First-principles data

| Formula | Symmetry | Case | Theory | Result |
|---|---|---|---|---|
| ZnSnSSe | P3m1, trigonal | - | PBEsol | elastic constant C13 9.23 GPa; elastic constant C33 20.17 GPa; elastic constant C44 8.29 GPa; Poisson's ratio (Hill average) 0.246; longitudinal speed of sound in a polycrystal 3.030 km/s; transverse speed of sound in a polycrystal 1.759 km/s |
| Sn2GeSiO8 | C2 | +3% uniaxial strain along [100] | PBEsol | volume 16.2 Å³ per atom |